compound, space group, case, method, remark, result
Co4MoPt, No. 216, +1% biaxial strain parallel to (001), r2SCAN, doubtful, average volume per atom 12.4 Å^3/atom
C2FeP2Ru3Sc2, No. 8, +0.8% biaxial strain parallel to (100), r2SCAN, -, "density of electronic states g(E) within roughly 0.2 eV on either side of the Fermi level 0.375 states/eV per atom; energy difference ΔE with respect to the unstrained lattice 1.365 meV atom⁻¹; average in-plane normal stress (+ tensile, − compressive) 2.177 GPa"
C2H9N4Se4P, No. 9, -, HSE06+D3(BJ), -, electron effective mass 1.45 mₑ
C4H3Cl2NS, No. 14, under 3 GPa pressure, MS2, -, electron effective mass 1.43 mₑ
Ba4BiO8Y, No. 65, at the lattice parameters of Ba4YSbO8, LDA, -, theoretical bandgap energy 2.11 eV
AgAsPbS4, No. 82, -, PBEsol, doubtful: two programs disagree under PBEsol, average volume per atom 27.7 Å^3/atom
Fe3Ni2, No. 164, -, LDA, -, theoretical bandgap energy 0.00 eV
rhombohedral KNbO3, R3m, "-4.5% biaxial strain in the (11-20) plane, other dimensions held", DD-RSH-CAM, -, theoretical bandgap energy 4.34 eV
Br2Cl4KMoRb, No. 5, -, PBEsol, -, total magnetic moment per atom 0.22 μ_B/atom
AuBi2FS3, No. 11, -, r2SCAN, -, threshold energy for strong absorption (10 per micrometer) 1.190 eV; reflectance at 589 nm 41.51 %; refractive index n (λ = 589 nm) 3.523; refractive index n (λ = 193 nm) 1.385; absorption index k at 193 nm 1.941
Al2Zr3, No. 127, under 10 GPa pressure, LDA, -, average volume per atom 18.1 Å^3/atom
AgAuO2Sn, No. 15, -, PBEsol, -, average volume per atom 16.3 Å^3/atom
La2FeAlO6, P4/mmm, -, r2SCAN, -, average volume per atom 11.5 Å^3/atom
As2Ga3P, No. 119, at the lattice parameters of In3PAs2, PBEsol, -, bulk modulus B 20 GPa
In6S7, No. 11, -0.75% biaxial strain parallel to (001), PBEsol, -, "energy difference ΔE with respect to the unstrained lattice 0.721 meV atom⁻¹; average in-plane normal stress (+ tensile, − compressive) -0.651 GPa"
Ga2In5PSb6, No. 160, -1% biaxial strain parallel to (0001), r2SCAN, -, average volume per atom 31.5 Å^3/atom